Computed values

Formula & System & Method & Remark & Reaction energy for filling the oxygen vacancy with ½F$_{2}$ (charge state 0 → +1, Fermi level at the CBM, negative if favorable) [eV] & Reaction energy for filling the oxygen vacancy with ½F$_{2}$ (charge state +2 → +1, Fermi level at the CBM, negative if favorable) [eV] \\
\hline
F on O's site in amorphous InGaZnO4 (cooled at 3 K/ps) & at an O site originally bonded to Zn at 1.98 Å, In at 2.15 Å, In at 2.17 Å, In at 2.19 Å & HSE06 hybrid DFT & a learned potential made the glass; not checked against measurements; one site in one model & -5.02 & -4.42 \\